| formula | case | theory | remark | result |
|---|---|---|---|---|
| Ru(0001)-(2×2) with 0.25 ML of O in hcp sites | surface Ru atom (bonded to O and 9 Ru, and to Sn of the adsorbate; 1.1 Å below the adsorbate-free surface's top heavy atom) beside intact adsorbed Sn(NMe2)4, coverage = 0.99/nm2 | RPBE ΔSCF on r2SCAN+rVV10 geometries | its lab check passed, but had no case like this; at best metastable, as a reacted form is lower; a bond of the surface opens | core-level Ru 3d5/2 binding energy (from the Fermi level, calibrated to one measured line) 279.98 eV; core-level Ru 3d5/2 binding-energy shift (relative to the substrate's own line) -0.02 eV |
| non-crystalline SiO2 carrying 4.1 OH per nm² of surface | F atom (in a molecule with no bond to the surface; bonded to C; one of 3 alike) of intact adsorbed CF3COOH, coverage = 0.69/nm2 | PBEsol ΔSCF on r2SCAN+rVV10 geometries | not checked against measurements; one small patch, and a learned potential made the glass; the surface is metastable, as it has a lower form | core-level F 1s binding-energy shift (relative to F bonded to C in gaseous CF3COOH) -0.84 eV |
| low-density amorphous InGaZnO4 (4.75 g/cm³) | In atom (with a share of the trapped electrons; neighbours O at 2.12, 2.18 and 2.30 Å; nearest metal Ga at 3.04 Å; 1.62 Å from the defect) at an O vacancy (charge 0; the missing O was bonded to 3 In and 1 Ga; nearest metals In at 1.6 Å, In at 2.2 Å, In at 2.5 Å, Ga at 2.6 Å and Zn at 3.4 Å) | LAK ΔSCF on r2SCAN geometries | not checked against measurements; a learned potential made the glass | core-level In 3d binding-energy shift (relative to its element's mean in the defect-free film) -0.54 eV |
| wurtzite-type Al0.67Sc0.33N doped with zinc on 2.08% of the cation sites and oxygen on 2.08% of the anion sites | zero pressure, one Al31Sc16ZnN47O SQS | DFT-HSE06 | this method missed its lab check | calculated band gap (counting any defect levels) 4.49 eV |